Simulation summary

Q: What does LDA on r2SCAN+rVV10 geometries give for polar o-phase (Pca21) Hf$_{0.5}$Zr$_{0.5}$O$_{2}$(001) with RuAl(110) top and bottom contacts shorted together (8 cation planes thick, ordered alloy, CsCl-type RuAl strained to fit the film, abrupt single-domain model, polarization counted from cubic fluorite, with 1/2 O removed and 1/2 N added for each outermost cation at its top interface, polarized away from the top interface) (remark: not checked against measurements)?
A: The top-contact Schottky barrier for electrons minus that of the stoichiometric contact is 0.01 eV.

Task: estimate the RPBE//r2SCAN+rVV10 result for the reaction HCl(g) → Cl(surface) + 1/2 H2(g) on initially clean Pd(100) after adsorption of 0.8 Cl atoms per nm² (lateral cell area of 1.21 nm²) (remark: r2SCAN+rVV10 missed its lab check; its electronic state is in doubt; r2SCAN+rVV10's magnetism here may be an artefact).
Answer: avg. reaction energy, zero to current coverage -0.64 eV